With r²SCAN, we obtain for Pt3Ni5 [P4/mmm, tetragonal] a formation energy of -0.08 eV/atom.
Calculations on a V_{O}^{0} center in Zr6NO [R-3, rhombohedral] (32-atom cell) with BLYP yield a density of states within about 0.4 eV of the Fermi level of 0.791 states/eV per atom.
With GGA-PBEsol, we obtain for the Pd7Al3 (110) surface [C2/m, monoclinic] (7.7 Å film) a density of states within about 0.2 eV of the Fermi level of 0.358 states/eV per atom.
With SOGGA, we obtain for LiNbSO [C2/m, monoclinic] (remark: doubtful: it includes the strain energy of another functional's geometry) an energy of mixing from LiNbO2 and LiNbS2 in the P63/mmc structure of 147.9 meV/atom.
Calculations on a Zn_{Ni} center in Co2Pd3Ni [Cm, monoclinic] (1 in 6) with GGA-PBEsol yield a density of states within about 0.4 eV of the Fermi level of 1.160 states/eV per atom, a spin polarisation near the Fermi level of -63.82 %, a net spin moment of the cell of 30.51 μB and a largest spin moment on one atom of 1.948 μB.
With GGA-PBEsol, we obtain for the Fe6Co5Ni (10-10) surface [P-3m1, trigonal] (10.3 Å film) a magnetic moment of 2.15 μB/atom.
With HSE12s, we obtain for the (10-10) surface of LaRu2NiGa4 [R-3m] (3.6 Å film) a density of states within about 0.2 eV of the Fermi level of 0.324 states/eV per atom.
Calculations on Ni substituting for Ga in D03 Fe3Ga [Fm-3m] (1 in 8) with AM05 (remark: doubtful: it includes the strain energy of another functional's geometry) yield a substitution energy of 0.89 eV.
With r²SCAN, we obtain for a (101)-oriented slab of Ca3La4 (about 11 Å thick ({771} on the underlying cubic axes), with Li for the outermost Ca) a work function of 2.84 eV.
Calculations on a neutral Au vacancy in Rb2CuAuCl6 [I4/mmm] (40-atom cell) with ωB97X yield a net spin moment of the cell of 1 μB and a largest spin moment on one atom of 0.593 μB.
With r²SCAN, we obtain for Ti2V2W3 [R-3m, rhombohedral] a density of states within about 0.2 eV of the Fermi level of 1.326 states/eV per atom.
With vdW-DF3-opt1, we obtain for the (11-20) surface of LiNbO3-type MgTiO3 [R3c] (5.1 Å film) an electron affinity of 3.43 eV.
With rev-vdW-DF2, we obtain for SbH4Br [P4/nmm, tetragonal] a volume of 15.0 Å³/atom.
With rVV10, we obtain for a sheet of orthorhombic CuGeO3 [Pmma] (1 layer) (remark: not the ground state; doubtful) a cleavage energy of 0.76 J/m2.
Calculations on the CaYSeS (11-20) surface [R3m, rhombohedral] (4.0 Å film) with LDA yield a density of states within about 0.2 eV of the Fermi level of 0.789 states/eV per atom.
With r²SCAN, we obtain for the HfZrC (11-20) surface [P3m1, trigonal] (4.9 Å film) a mean distance to the nearest neighbour of 2.162 Å, a distance between the film's outermost nuclei of 3.166 Å and a shortest distance between two atoms of 2.120 Å.